When a neutral V_Pt center in ScPtPd2 (P4/mmm) (32-atom cell) is calculated with PBEsol, the average DOS within approximately ±0.4 eV of the Fermi level is 0.670 states/eV per atom. We ran HSE06 on a neutral Ge-on-Cu antisite (5-fold site) in CaCu2GaGe (Imm2) (25-atom cell) and found that its average DOS within approximately ±0.4 eV of the Fermi level is 0.263 states/eV per atom. When a neutral V_Mo center (site 3 of 3) in Nb6Mo5Al (C2/m) (24-atom cell) is calculated with optB88-vdW, the average DOS within approximately ±0.4 eV of the Fermi level is 0.742 states/eV per atom. When Ga substituting for Zn (9-fold site) in LaRh2Zn5 (Immm) (1 in 20) is calculated with PBEsol, the average DOS within approximately ±0.4 eV of the Fermi level is 0.468 states/eV per atom. We ran HSE06 on TaNb6C3N4 (Cm) and found that its average DOS within approximately ±0.4 eV of the Fermi level is 0.380 states/eV per atom. We ran r²SCAN on Sc4ZnPt7 (Imm2) (middle pair) and found that its average DOS within approximately ±0.4 eV of the Fermi level is 0.299 states/eV per atom. When Sr3AuIn3Ge2 (P31m) is calculated with LDA, the average DOS within approximately ±0.4 eV of the Fermi level is 0.268 states/eV per atom. We ran TPSS on Mg4RhGa (I4/mcm) and found that its average DOS within approximately ±0.4 eV of the Fermi level is 0.379 states/eV per atom. When AgCuSnTe3 (P21/m) is calculated with LDA, the average DOS within approximately ±0.4 eV of the Fermi level is 0.494 states/eV per atom. We ran r²SCAN-L on an As_Al center (11-fold site) in δ-Pd2Al3 (P-3m1) (1 in 27) and found that its average DOS within approximately ±0.4 eV of the Fermi level is 0.248 states/eV per atom. We ran rMS-RPBEl on a Ge_P center in NiAs-type AlP (P63/mmc) (1 in 24) and found that its average DOS within approximately ±0.4 eV of the Fermi level is 0.179 states/eV per atom. When TiMo3Se2Te6 (P3m1) is calculated with LDA, the average DOS within approximately ±0.4 eV of the Fermi level is 0.303 states/eV per atom. We ran LDA (VWN) on RhGa4Al (I4/mcm) and found that its average DOS within approximately ±0.4 eV of the Fermi level is 0.358 states/eV per atom. When a neutral Sc_Y center in La3Y2ScTe6 (C2/m) (36-atom cell) is calculated with HSE06, the average DOS within approximately ±0.4 eV of the Fermi level is 0.550 states/eV per atom. When a neutral Mg-on-Ag antisite (site 2 of 5) in MgAg12Sn3 (P4/mmm) (32-atom cell) is calculated with PBEsol, the average DOS within approximately ±0.4 eV of the Fermi level is 0.291 states/eV per atom. We ran MGGAC on a neutral H_i center in NiAgCu2 (I4/mmm) (32-atom cell) and found that its average DOS within approximately ±0.4 eV of the Fermi level is 0.493 states/eV per atom.